Compound; Space group; System; Method; Electron affinity [eV]
Al₂BaTe₄(100) surface; P4/nbm; 16.9-Å-thick slab; DFT (PBEsol); 3.72
Cd₃Mg₂S₄Te(11-20) surface; R3m; 8.3-Å-thick slab; r²SCAN+rVV10; 3.91
Ni₂ZrCaSb₂(11-20) surface; R3m; 8.7-Å-thick slab; r2SCAN meta-GGA; 3.52
ThSe₂Cl₂; C2/m; isolated sheet, thickness 1 layer; vdW-DF-cx; 4.07